Computed values

MACE-MPA-0 (machine-learned potential) run on Sc3Al2N5 (Immm) finished: incompressibility = 218 GPa
DFT (LDA) run on ordered In₀.₇₅Ga₀.₂₅P (P4̄3m) finished: incompressibility = 75 GPa